Calculated properties

crystal & symmetry & case & theory & remark & result \\
\hline
CaMg6Cu6 & P6/mmm & neutral Mg vacancy (14-fold site), 39-atom cell, from the pure elements & GAM & doubtful: it includes the strain energy of another functional's geometry & E_form 2.58 eV \\
ZrWO4 & I41/amd & Ta substituting for Zr, 1 in 4 & GGA-PBEsol & - & substitutional energy 3.00 eV \\
W2MoReS8 (tungsten molybdenum rhenium sulfide) & Imm2 & - & MS1 & - & density of electronic states g(E) within roughly 0.4 eV on either side of the Fermi level 0.234 states/eV per atom \\
two-layer pseudowollastonite (monocalcium silicate) & C2/c & B on the Si site (site 1 of 2), 1-in-6 replacement & HSE & - & computed max. energy gap near EF 3.854 eV; computed E_gap (HOMO-LUMO) 2.620 eV; total magnetic moment per cell 1 Bohr magnetons; largest local spin magnetic moment μ_spin 0.372 Bohr magnetons \\
Ti-Mo-Al compound Ti3Mo3Al2 & R32 & - & GGA-PBEsol & - & volume 15.4 Å3/atom \\
α-NaHg & - & (001)-oriented surface, 5.1 Å slab & GGA-PBEsol & - & mean nearest-neighbor separation 3.048 angstrom; geometric slab thickness excluding atomic radii 3.463 angstrom; shortest interatomic distance 2.929 angstrom \\
Sr-Y-Sn compound SrY2Sn9 & P4/mmm & - & rev-vdW-DF2 & - & density of electronic states g(E) within roughly 0.4 eV on either side of the Fermi level 0.490 states/eV per atom \\
Ti-Pd-Ag compound Ti2Pd2Ag & P4/mbm & - & MACE-MPA-0 (machine-learned potential) & without LO-TO splitting & highest-frequency Γ mode without LO–TO splitting 252 cm^-1 \\
Al1 Hf4 In1 Pt4 Sb2 & I-4 & - & r²SCAN & - & enthalpy of formation -1.10 eV atom⁻¹ \\
ordered Sn0.25Si0.75 & Pmmn & (100)-oriented surface, 12.1-Å-thick slab passivated with hydrogen & HSE & - & electron affinity 3.37 eV \\
CaNi2O5 (calcium nickel oxide) & Pmmn & (100)-oriented surface, 3.6 Å slab & vdW-DF2 & - & magnetization M 0.25 Bohr magnetons per atom \\
PtNi2 & I41/amd & (001) surface, 5.5 Å film & PBEsol+SOC & - & density of electronic states g(E) within roughly 0.2 eV on either side of the Fermi level 1.630 states/eV per atom; largest local spin magnetic moment μ_spin 0.741 Bohr magnetons; maximum magnitude of the site-projected orbital moment 0.092 Bohr magnetons \\
H2 S1 Se1 Y2 & P-3m1 & (11-20)-oriented surface, 3.8 Å slab & HSE & - & electron affinity 4.00 eV \\
Cu2CdGeS3Te & Cm & P substituting for S (site 1 of 2), 1 in 12 & r²SCAN & - & substitutional energy 1.18 eV \\
KBaSb (potassium barium antimonide) & F-43m & (110)-oriented surface, 8.6 Å slab & MGGAC & - & electron affinity 1.78 eV \\
Ga2TeS & P63mc & - & rVV10 & - & enthalpy of formation -0.47 eV atom⁻¹ \\
Cu-Al compound Cu2Al & P-3m1 & (10-10)-oriented surface, 14.2 Å slab & EAM (force field) & doubtful: the cells may differ in a second way, such as a distortion that only some of them made, so their differences needn't come from the stated change & specific surface energy 1.30 J m⁻² \\
Ir2Bi2TeS & P21 & - & GGA-PBEsol & - & volume 21.3 Å3/atom \\
Hf3V2Se10 (hafnium vanadium selenide) & P-1 & Bi on the Se site (site 4 of 5), 1-in-20 replacement & r2SCAN+rVV10 & - & density of electronic states g(E) within roughly 0.4 eV on either side of the Fermi level 0.372 states/eV per atom; spin polarization near the Fermi level 61.94 %; total magnetic moment per cell 6.248 Bohr magnetons; largest local spin magnetic moment μ_spin 1.797 Bohr magnetons \\
Ta-Mn-Fe-Sn compound TaMnFeSn & F-43m & - & PET-OMat-S (machine-learned potential) & - & lowest optical-branch frequency at the BZ center (negative for an imaginary mode) 153.8 cm^-1 \\
Pd-Ni-Au compound Pd2NiAu & R-3m & (10-10)-oriented surface, 6.4 Å slab & DFT-LDA & - & magnetization M 0.33 Bohr magnetons per atom \\
YNi4Al & Cmmm & neutral Y vacancy, 36-atom cell, from the pure elements & r2SCAN+rVV10 & - & E_form 4.86 eV \\
Zr-W-Zn compound Zr4WZn3 & P4/mmm & - & GGA-PBEsol & - & density of electronic states g(E) within roughly 0.2 eV on either side of the Fermi level 0.614 states/eV per atom; G_Hill 51.11 GPa; VRH-averaged elastic modulus E 135.0 GPa; elastic stiffness coefficient c11 183.5 GPa; elastic stiffness coefficient c12 108.3 GPa; elastic stiffness coefficient c13 101.2 GPa \\
Cl8 Cs3 I4 K1 Te2 & P-4m2 & - & GGA-PBEsol & - & volume 35.3 Å3/atom \\